Simulation summary

Crystal & Symmetry & System & Theory & Remark & EA [eV] \\
\hline
In2PAs & P3m1 & (11-20) surface, 6.4 Å film & DFT-PBE & - & 4.16 \\
rhombohedral GeSb₂Te₄ & R3m, no. 160 & 2D sheet, 1 layer thick & rev-vdW-DF2 & doubtful & 4.95 \\